SbNH<sub>2</sub>Cl<sub>8</sub> (C2, monoclinic) by r2SCAN+D4 -> net magnetic moment 0.00 μB/atom
RbPd<sub>2</sub>Te<sub>2</sub> (rubidium palladium telluride) (I4/mmm, tetragonal) by r2SCAN+rVV10 -> net magnetic moment 0.00 μB/atom
Co<sub>2</sub>ZnSi (cobalt zinc silicide) (Fm-3m, cubic) by r2SCAN -> net magnetic moment 0.00 μB/atom
intermetallic Li<sub>5</sub>Mn<sub>4</sub>Ni<sub>3</sub>Sn<sub>4</sub> (P-43m, cubic) by r2SCAN -> net magnetic moment 1.07 μB/atom
Ac<sub>2</sub>CuO<sub>4</sub> (actinium copper oxide) (I4/mmm, tetragonal) by HSE06 -> net magnetic moment 0.00 μB/atom
K<sub>3</sub>NbO<sub>4</sub> (potassium niobium oxide) (I-43m, cubic) by PBE -> net magnetic moment 0.00 μB/atom
YFe<sub>2</sub>S<sub>2</sub> (yttrium iron sulfide) (P-3m1, trigonal) by r2SCAN (remark: the magnetic order is undecided) -> net magnetic moment 0.00 μB/atom
Bi<sub>6</sub>O<sub>13</sub> (bismuth oxide) (Imm2, orthorhombic) by r2SCAN+D4 -> net magnetic moment 0.00 μB/atom